Computed values

polar orthorhombic HfO₂ (Pca2₁), Ir substitutional on Hf by HSE06 -> q_min (lowest stable charge state) -3 e
4H-SiC (P63mc), interstitial N by r²SCAN with HSE06 band edges (remark: a lower state may be missing) -> q_min (lowest stable charge state) -1 e